According to HISS, substitutional Al on an In site near the amorphous HfO2/amorphous In2O3 interface (3.0 Å deep in a-In2O3, measured from interface 1) (remark: one site in one model; a metastable level in HSE06; the same calculation in HSE06 missed its lab check) has an E_t − E_v (+1/0), a-In2O3 of 1.37 eV.